Crystal & Symmetry & Case & Functional & Result \\
\hline
CrOCl & Pmmn & sheet, 1 layer & rev-vdW-DF2 & net magnetic moment 1.00 μB per atom \\
CdO (cadmium monoxide) & - & (10$\bar{1}$0) surface slab, around 12 angstroms thick, outermost cadmium swapped out for nickel & DFT (LDA) & density of states within about 0.2 eV of the Fermi level 0.450 states/eV per atom; spin polarisation near the Fermi level -64.46 %; largest spin moment on one atom 1.238 μB \\
monoclinic ZrVSe$_{4}$ & Pc, #7 & - & MACE-MPA-0 (machine-learned potential) & formation energy -0.82 eV per atom \\
rhombohedral Ga$_{6}$AlP$_{2}$As$_{5}$ & R3m, #160 & substitutional Se on the P site (Se$_{\mathrm{P}}$) (next to 4 Ga), doped with 16.7% selenium & DFT-r2SCAN & computed widest gap near the Fermi level 0.925 eV; computed gap between filled and empty levels 0.000 eV \\